First-principles data

The 121Sb Mössbauer resonance in CdSnSbP (space group Cc, no. 9) was studied in r2SCAN+rVV10, where its isomeric shift of Sb referred to InSb equals -0.07 mm/s, its antimony nuclear quadrupole coupling e²Qq equals 11.59 mm/s, its Vzz(Sb) equals -26.4 ×10²¹ V/m² and its EFG asymmetry parameter η at the Sb site equals 0.61.
The 121Sb Mössbauer resonance in Y₃SbTe₂ (space group P3̄m1, no. 164) was studied in r2SCAN+rVV10, where its isomeric shift of Sb referred to InSb equals 1.72 mm/s, its antimony nuclear quadrupole coupling e²Qq equals -0.77 mm/s, its Vzz(Sb) equals 1.77 ×10²¹ V/m² and its EFG asymmetry parameter η at the Sb site equals 0.00.
Within r²SCAN, the 121Sb Mössbauer spectrum of Y5Ag2Sb (space group I4/mcm) is found to have an isomeric shift of Sb referred to InSb of 1.70 mm/s, an antimony nuclear quadrupole coupling e²Qq of 1.67 mm/s, a Vzz(Sb) of -3.81 ×10²¹ V/m² and an EFG asymmetry parameter η at the Sb site of 0.00.
Within r²SCAN, the 121Sb Mössbauer resonance in Ac₂MnSbS₆ (space group P2₁/c, no. 14) is found to have an isomeric shift of Sb referred to InSb of -5.31 mm/s, an antimony nuclear quadrupole coupling e²Qq of -2.57 mm/s, a Vzz(Sb) of 5.87 ×10²¹ V/m² and an EFG asymmetry parameter η at the Sb site of 0.42.
The 121Sb Mössbauer spectrum of AuSbTe (space group P21/c) was studied in r2SCAN+rVV10, where its isomeric shift of Sb referred to InSb equals -2.78 mm/s, its antimony nuclear quadrupole coupling e²Qq equals -8.72 mm/s, its Vzz(Sb) equals 19.9 ×10²¹ V/m² and its EFG asymmetry parameter η at the Sb site equals 0.23.
Within r²SCAN, the 121Sb Mössbauer resonance in Pd₈InSb₂ (space group C2/m, no. 12) is found to have an isomeric shift of Sb referred to InSb of 1.09 mm/s, an antimony nuclear quadrupole coupling e²Qq of 3.71 mm/s, a Vzz(Sb) of -8.45 ×10²¹ V/m² and an EFG asymmetry parameter η at the Sb site of 0.42.
The 121Sb Mössbauer resonance in SrCuSb (space group P6̄m2, no. 187) was studied in r2SCAN+rVV10, where its isomeric shift of Sb referred to InSb equals 1.93 mm/s, its antimony nuclear quadrupole coupling e²Qq equals 2.69 mm/s, its Vzz(Sb) equals -6.14 ×10²¹ V/m² and its EFG asymmetry parameter η at the Sb site equals 0.00.
Within r²SCAN, the 121Sb Mössbauer resonance in Zr₂Ni₂InSb (space group I4̄2d, no. 122) is found to have an isomeric shift of Sb referred to InSb of 2.68 mm/s, an antimony nuclear quadrupole coupling e²Qq of -0.94 mm/s, a Vzz(Sb) of 2.14 ×10²¹ V/m² and an EFG asymmetry parameter η at the Sb site of 0.00.